First-principles data

LaAu₇O₁₂ in Im-3 (on the lattice of LaCu7O12) was studied in mBEEF, where its density of states within about 0.4 eV of the Fermi level equals 0.218 states/eV per atom.
Ru3CuPtNi7 in Pmmm (on the lattice of Fe3CuPtNi7) was studied in HSE06, where its density of states within about 0.4 eV of the Fermi level equals 0.963 states/eV per atom.
Within BEEF-vdW, La₄Ni₈AgPdSb₆ in I-42m is found to have a density of states within about 0.4 eV of the Fermi level of 0.628 states/eV per atom.
strontium iron molybdenum oxide in P4/mmm (P4/mmm order with 33% unlike pairs) was studied in BEEF-vdW, where its density of states within about 0.4 eV of the Fermi level equals 0.339 states/eV per atom, its spin polarisation near the Fermi level equals -24.61 % and its largest spin moment on one atom equals 3.333 μB.
CuPt in Pmma was studied in MVS, where its density of states within about 0.4 eV of the Fermi level equals 0.697 states/eV per atom.
Sr₃NbFe₂S₉ in P-3m1 was studied in HSE06, where its density of states within about 0.4 eV of the Fermi level equals 0.265 states/eV per atom, its spin polarisation near the Fermi level equals -1.58 % and its largest spin moment on one atom equals 3.891 μB.
RhIn₃ in P4₂/mnm was studied in optB86b-vdW, where its density of states within about 0.4 eV of the Fermi level equals 0.351 states/eV per atom.
Within r²SCAN+D3(BJ), TiSn₂Te₆ in R-3 (R-3 order with 67% unlike pairs) is found to have a density of states within about 0.4 eV of the Fermi level of 0.624 states/eV per atom.